According to r2SCAN, an O atom (bonded to 2 In and 1 Ga; 3.13 Å from the defect) at interstitial H (charge -1; as H on metal; nearest metals In at 1.7 Å, In at 2.1 Å, In at 2.9 Å, Ga at 3.0 Å and In at 3.6 Å) in amorphous In-Ga mixed oxide with a molar In-to-Ga ratio of 3:1 (remark: not checked against measurements; a learned potential made the glass; usually not the lowest form at this charge; includes a lasting rearrangement of the glass; without the cell's charged background, about 0.2 eV higher per unit of positive charge; with the core hole its sign may differ) has an initial-state O 1s core-level shift (CLS) from the mean O binding energy in the defect-free film of -0.34 eV and a change in the atom's initial-state O 1s binding energy on introducing the defect of 0.25 eV.
At the r2SCAN level, an O atom (bonded to 3 In; 3.17 Å from the defect) at an O vacancy (charge 0; the missing O was bonded to 2 In and 2 Zn; nearest metals Zn at 1.4 Å, Zn at 1.5 Å, In at 2.4 Å, In at 2.6 Å and Zn at 3.6 Å) in amorphous In-Ga-Zn oxide (In:Ga:Zn = 3:1:1) (remark: not checked against measurements; a learned potential made the glass; with the core hole its sign may differ) shows an initial-state O 1s core-level shift (CLS) from the mean O binding energy in the defect-free film of -0.25 eV and a change in the atom's initial-state O 1s binding energy on introducing the defect of 0.09 eV.
At the r2SCAN level, an O atom (bonded to 3 In and 1 Zn; 3.47 Å from the defect) at an O vacancy (charge +2; the missing O was bonded to 2 In and 1 Zn; nearest metals Zn at 1.5 Å, In at 2.1 Å, Zn at 2.7 Å, In at 2.9 Å and Zn at 3.1 Å) in amorphous In-Zn mixed oxide with a molar In-to-Zn ratio of 2:1 (remark: not checked against measurements; a learned potential made the glass; without the cell's charged background, about 0.2 eV higher per unit of positive charge; with the core hole its sign may differ) shows an initial-state O 1s core-level shift (CLS) from the mean O binding energy in the defect-free film of 0.07 eV and a change in the atom's initial-state O 1s binding energy on introducing the defect of -0.25 eV.
According to r2SCAN, an O atom (bonded to 1 Ga and 3 Zn; 3.36 Å from the defect) at an O vacancy holding two H (charge +2; as one H on metal and a hydroxyl; the missing O was bonded to 1 Ga and 2 Zn; nearest metals Ga at 1.7 Å, Zn at 2.1 Å, Zn at 2.1 Å, Zn at 2.9 Å and Zn at 3.8 Å) in amorphous Ga-Zn mixed oxide with a molar Ga-to-Zn ratio of 1:1 (remark: not checked against measurements; a learned potential made the glass; without the cell's charged background, about 0.2 eV higher per unit of positive charge; with the core hole its sign may differ) has an initial-state O 1s core-level shift (CLS) from the mean O binding energy in the defect-free film of 0.54 eV and a change in the atom's initial-state O 1s binding energy on introducing the defect of 0.39 eV.